ωB97M-V//ωB97X-D3(BJ) gives the breakup of the free negative ion IrCl(OH)⁻ into Ir(OH) and Cl⁻ fragments (remark: not checked against measurements) a dissociation energy at 0 K of 2.89 eV.